First-principles data

At the revPBE level, a (0001)-oriented Mn$_{3}$Pt surface [P6$_{3}$/mmc, No. 194] (8.0 Å slab) (remark: doubtful) shows a density of states within about 0.2 eV of the Fermi energy of 0.761 states/eV per atom.
According to GGA-PBEsol, a (11-20)-oriented AlB$_{2}$ surface [P6/mmm, No. 191] (10.5 Å slab) has a density of states within about 0.2 eV of the Fermi energy of 0.168 states/eV per atom.
At the DFT-LDA level, a (001)-oriented WAl$_{12}$ surface [Im-3, No. 204] (11.3 Å slab) shows a density of states within about 0.2 eV of the Fermi energy of 0.402 states/eV per atom.
According to GGA-PBEsol, a (100)-oriented CoNi$_{2}$ surface [C2/m, No. 12] (18.0 Å slab) has a density of states within about 0.2 eV of the Fermi energy of 1.313 states/eV per atom, a spin polarization near the Fermi level of -76.12 % and a maximum local spin moment of 1.788 μB.
At the LDA (VWN) level, ZrTe2 [P-3m1] shows a density of states within about 0.2 eV of the Fermi energy of 0.346 states/eV per atom and an average v$_{F}$ of 5.349 10⁵ m/s.
At the GGA-PBEsol level, RhO2 [P42/mnm] shows a density of states within about 0.2 eV of the Fermi energy of 0.601 states/eV per atom.
According to GGA-PBEsol, the (010) surface of GaAlSb2 [Cm] (11.0 Å film) has a density of states within about 0.2 eV of the Fermi energy of 0.378 states/eV per atom.
According to WC, TiCu$_{2}$ [Cmcm, No. 63] has a density of states within about 0.2 eV of the Fermi energy of 0.570 states/eV per atom.
According to PW91, a (111)-oriented Cu$_{3}$Pt surface [Pm-3m, No. 221] (4.3 Å slab) (remark: doubtful) has a density of states within about 0.2 eV of the Fermi energy of 0.468 states/eV per atom.
According to GGA-PBEsol, a (110)-oriented B19 Mg$_{0.5}$Cd$_{0.5}$ surface (6.9 Å slab) has a density of states within about 0.2 eV of the Fermi energy of 0.418 states/eV per atom.
According to DFT-LDA, a (110)-oriented B2 VMn surface (4.1 Å slab) (remark: doubtful) has a density of states within about 0.2 eV of the Fermi energy of 1.280 states/eV per atom.
At the optB88-vdW level, a 2D form of TaMoS$_{4}$ [Pm, No. 6] (2 ML) (remark: doubtful: the average over energy may be far from the value at the Fermi level itself, and can even change the other way) shows a density of states within about 0.2 eV of the Fermi energy of 0.431 states/eV per atom.